Calculated properties

When the gas-phase protolysis SiHCl3 + HBr → SiHBrCl2 + HCl is calculated with ωB97X-D3(BJ), the Si-Br distance (new bond in the first product) is 2.19 Å, the Si-Br Mayer bond order (new bond in the first product) is 1.21, the Hirshfeld charge on the Si in the first product is 0.33 e, the H-Cl distance (new bond in the second product) is 1.28 Å and the H-Cl Mayer bond order (new bond in the second product) is 0.99.